Na3MoF6 (Fm-3m), at 15 GPa by PBEsol -> a-axis lattice constant 7.863 Å, volumetric mass density 3.810 g cm⁻³, mean NN distance 2.128 Å, average first-shell bond length around the Na site 2.617 Å
MnBi (P63/mmc), spins ferromagnetic by PBE -> a-axis lattice constant 4.312 Å, lattice constant c 5.754 Å, volumetric mass density 9.459 g cm⁻³, mean NN distance 2.875 Å; vs observed: MnBi (NiAs type, P63/mmc): a = 4.3, c = 6.12 Å; MnBi (hexagonal, P63/mmc): density = 8.8 g/cm³
PbSiGe2 (Pmm2) by PBEsol -> a-axis lattice constant 4.145 Å, b-axis lattice constant 4.188 Å, lattice constant c 5.988 Å, volumetric mass density 6.079 g cm⁻³, mean NN distance 2.514 Å
Pb2HfSnO6 (P4/mmm), at 10 GPa by PBE -> a-axis lattice constant 4.078 Å, lattice constant c 8.085 Å, volumetric mass density 9.975 g cm⁻³, mean NN distance 2.189 Å, shortest O nearest-neighbour distance 1.998 Å, longest O–X distance (X = first-shell neighbor) 2.045 Å